Task: estimate the DFT-PBEsol result for MnNi5 (space group Cmmm) (+1.12% shear strain between [100] and [010]).
Answer: density of electronic states g(E) within roughly 0.2 eV on either side of the Fermi level 1.169 states/eV per atom, near-E_F spin polarization -19.13 %, largest local spin magnetic moment μ_spin 3.042 μ_B, E(ε) − E(0) 0.617 meV/atom and τ 1.654 GPa

Q: What does MS2 give for Ag2HgPbS2Se2 (space group Fmm2)?
A: The density of electronic states g(E) within roughly 0.2 eV on either side of the Fermi level is 0.127 states/eV per atom.

Q: What does DFT-PBEsol give for P4Ti (space group C2/m) (on the lattice of VP4)?
A: The density of electronic states g(E) within roughly 0.2 eV on either side of the Fermi level is 0.397 states/eV per atom, the direction-averaged Drude plasma frequency is 4.162 eV and the ρ_0λ averaged over transport directions is 15.62 10⁻¹⁶ Ω m².

Q: What does BEEF-vdW give for TaSiC2 (space group P63mc)?
A: The density of electronic states g(E) within roughly 0.2 eV on either side of the Fermi level is 0.379 states/eV per atom.

Task: estimate the DFT-PBEsol result for HfZnZr (space group I4mm).
Answer: density of electronic states g(E) within roughly 0.2 eV on either side of the Fermi level 0.920 states/eV per atom, average electron speed at the Fermi level 3.401 10⁵ m/s, Hill-averaged shear modulus G_H 48.15 GPa, Hill Young's modulus E_H 126.4 GPa, c11 165.2 GPa and c12 76.64 GPa

Task: estimate the DFT (r2SCAN) result for C4Hf2MoTa (space group I4/mmm).
Answer: density of electronic states g(E) within roughly 0.2 eV on either side of the Fermi level 0.292 states/eV per atom

Task: estimate the HSEsol result for AsIn5N2P2 (space group R3m).
Answer: density of electronic states g(E) within roughly 0.2 eV on either side of the Fermi level 0.060 states/eV per atom

Q: What does LAK give for ordered TaCuSiAs0.5P0.5 (space group P4mm) (on the lattice of Zr2Cu2Si2AsP)?
A: The density of electronic states g(E) within roughly 0.2 eV on either side of the Fermi level is 0.385 states/eV per atom.